{"compound": "Cr1 Mg1 Mn5 O24 P6", "space_group": "P1, No. 1", "method": "r²SCAN+U", "magnetic moment at the Cr site [Bohr magnetons]": 2.37}
{"compound": "Bi1 Cr1 Ni1 O5", "space_group": "P-1, No. 2", "method": "r²SCAN+U", "magnetic moment at the Ni site [Bohr magnetons]": 1.68, "magnetic moment at the Cr site [Bohr magnetons]": -0.75}
{"compound": "F19 Fe10 O1", "space_group": "Amm2, No. 38", "method": "r²SCAN+U", "magnetic moment at the O site [Bohr magnetons]": 0.12}
{"compound": "In4 La1 Y3", "space_group": "Pmma, No. 51", "method": "r2SCAN meta-GGA", "magnetic moment at the La site [Bohr magnetons]": 0.12}
{"compound": "La5In2Sn2", "space_group": "Cmce", "method": "r2SCAN meta-GGA", "magnetic moment at the In site [Bohr magnetons]": 0.07}
{"compound": "C34H28CoN4O10", "space_group": "P-1, No. 2", "method": "r²SCAN+rVV10", "magnetic moment at the Co site [Bohr magnetons]": 2.59}
{"compound": "Sc3Hf3FeAs2", "space_group": "P-62m", "method": "r2SCAN meta-GGA", "magnetic moment at the Sc site [Bohr magnetons]": 0.18, "magnetic moment at the Hf site [Bohr magnetons]": 0.05, "magnetic moment at the Fe site [Bohr magnetons]": 1.94}
{"compound": "Ce1 K1 S4 Si1", "space_group": "P2_1, No. 4", "method": "r²SCAN+rVV10", "magnetic moment at the Ce site [Bohr magnetons]": 0.99}